First-principles data

* 4H-silicon carbide, vacancy–Al defect pair (V<sub>C</sub>–Al<sub>Si</sub>), 4H polytype, charge -2, spin 1/2, on the hexagonal site of Si and the quasi-cubic site of C, about Cs symmetry, nucleus: C with 4 Si at 1.89 to 1.90 Å, 4.82 Å from the atom with the most spin, mean of 2 alike: DFT-HSE06 ¹³C Fermi contact term a 2.77 MHz, dipolar part of the ¹³C hyperfine interaction, (A∥ − A<sub>iso</sub>)/2 0.29 MHz, Voronoi spin population of the atom 0.003 electrons, l = 1 component of the spin population in the atom's PAW sphere 0.002 electrons
* carbon (C) [Fd-3m, no. 227], nitrogen–vacancy centre (V<sub>C</sub>–N<sub>C</sub>), charge -1, spin 1, about C3v symmetry, nucleus: C with 4 C at 1.53 to 1.55 Å, 2.44 Å from the atom with the most spin, mean of 3 alike: DD-PBE0 on HSE06 geometries ¹³C Fermi contact term a 13.6 MHz, dipolar part of the ¹³C hyperfine interaction, (A∥ − A<sub>iso</sub>)/2 1.79 MHz, Voronoi spin population of the atom 0.027 electrons
* monoclinic hafnium dioxide [P2<sub>1</sub>/c, no. 14], H–C defect pair (H<sub>i</sub>–C<sub>O</sub>), charge 0, spin 1/2, on the O site with 3 Hf at a mean 2.08 Å, about C1 symmetry, nucleus: C with 1 H at 1.10 Å and 3 Hf at 2.18 to 2.30 Å, part of the defect and with the most spin: PBEsol on HSE06 geometries (remark: this charge is never the stable one) ¹³C Fermi contact term a 43.9 MHz, dipolar part of the ¹³C hyperfine interaction, (A∥ − A<sub>iso</sub>)/2 58.5 MHz, Voronoi spin population of the atom 0.634 electrons
* α-quartz silicon dioxide [P3<sub>2</sub>21, no. 154], C–Al defect pair (C<sub>Si</sub>–Al<sub>Si</sub>), charge +1, spin 1, about C1 symmetry, nucleus: C with 3 O at 1.25 to 1.29 Å, part of the defect, 2.52 Å from the atom with the most spin: DD-PBE0 on HSE06 geometries ¹³C Fermi contact term a -0.14 MHz, dipolar part of the ¹³C hyperfine interaction, (A∥ − A<sub>iso</sub>)/2 0.47 MHz, Voronoi spin population of the atom -0.002 electrons
* diamond cubic silicon [Fd-3m, no. 227], C–C defect pair (C<sub>i</sub>–C<sub>Si</sub>), charge -1, spin 1/2, about C2v symmetry, nucleus: C with 1 C at 1.44 Å and 2 Si at 1.89 Å, part of the defect and with the most spin: DD-PBE0 on HSE06 geometries ¹³C Fermi contact term a 54.2 MHz, dipolar part of the ¹³C hyperfine interaction, (A∥ − A<sub>iso</sub>)/2 50.0 MHz, Voronoi spin population of the atom 0.544 electrons
* beta-Si3N4 [P63/m], interstitial C, charge 0, spin 1, about Cs symmetry, nucleus: C with 1 N at 1.40 Å and 3 Si at 1.86 Å, part of the defect, 1.4 Å from the atom with the most spin: DFT-HSE06 ¹³C Fermi contact term a -20.0 MHz, dipolar part of the ¹³C hyperfine interaction, (A∥ − A<sub>iso</sub>)/2 -0.53 MHz, Voronoi spin population of the atom 0.112 electrons, s-projected spin magnetization within the atom's PAW sphere -0.005 electrons, l = 1 component of the spin population in the atom's PAW sphere 0.019 electrons